Sm2SnSb (R-3m), (01-15) surface by DFT (r2SCAN) → surface energy 0.86 J/m2
Ti$_8$N$_7$ (Fm$\bar{3}$m, #225) by DFT (r2SCAN) → net moment 0.00 μB/atom
Ca4Al6O13 (I-43m) by G0W0 from r2SCAN → theoretical least direct gap by G0W0 with spin-orbit coupling 6.79 eV, theoretical excess of the least direct gap over the band gap by G0W0 with spin-orbit coupling 0.00 eV
RbTaNb2O8 (P2/c) by DFT (r2SCAN) → energy of formation -2.87 eV/atom